According to GGA-PBEsol, Ir4Zn5 (I4/mmm, no. 139) has a lowest optical-branch frequency at the BZ center (negative for an imaginary mode) of 96.17 cm⁻¹.
According to GGA-PBEsol, LaYO2Te (I4mm) has a lowest optical-branch frequency at the BZ center (negative for an imaginary mode) of 73.88 cm⁻¹.
According to PET-MAD-S 1.6 (machine-learned potential), Sr5CaZn6 (Cmmm) has a lowest optical-branch frequency at the BZ center (negative for an imaginary mode) of 49.05 cm⁻¹.
At the PET-MAD-S 1.6 (machine-learned potential) level, InGa3AsSb3 (Cm) shows a lowest optical-branch frequency at the BZ center (negative for an imaginary mode) of 28.62 cm⁻¹.
At the GGA-PBEsol level, Zr6C3N2 (C2/m, no. 12) shows a lowest optical-branch frequency at the BZ center (negative for an imaginary mode) of 185.3 cm⁻¹.
According to GGA-PBEsol, La6Ag2Zn (P-3m1, no. 164) has a lowest optical-branch frequency at the BZ center (negative for an imaginary mode) of 33.69 cm⁻¹.
According to GGA-PBEsol, Rb2AgCl7 (C2/m, no. 12) has a lowest optical-branch frequency at the BZ center (negative for an imaginary mode) of 43.16 cm⁻¹.
According to GGA-PBEsol, Pd5Ni2 (I4/mmm, no. 139) has a lowest optical-branch frequency at the BZ center (negative for an imaginary mode) of 71.71 cm⁻¹.
According to GGA-PBEsol, BaCdBiF (P4/nmm, no. 129) has a lowest optical-branch frequency at the BZ center (negative for an imaginary mode) of 16.16 cm⁻¹.
According to GGA-PBEsol, Ba2PtAl (R3m) has a lowest optical-branch frequency at the BZ center (negative for an imaginary mode) of 49.43 cm⁻¹.
According to GGA-PBEsol, Ti4InGeC2 (P-6m2, no. 187) has a lowest optical-branch frequency at the BZ center (negative for an imaginary mode) of 77.22 cm⁻¹.
According to GGA-PBEsol, LuCoH3 (Cmcm, no. 63) has a lowest optical-branch frequency at the BZ center (negative for an imaginary mode) of 96.85 cm⁻¹.